When the band of the antisymmetric Si-O stretch of O bonded to two Si (one mode per cell) at the reacting site before the step O-SiH3* + H2O → O-SiH2(OH)* + H2 (earlier: SiH3(NiPr2) binds at O-H and loses NiPr2 as HNiPr2) on SiO$_{2}$(101) (α-cristobalite, 4.9 single silanols/nm²) (lateral cell size 1.6 nm²) is calculated with DFT (PBEsol), the bond length averaged over the stretching bonds is 1.625 Å.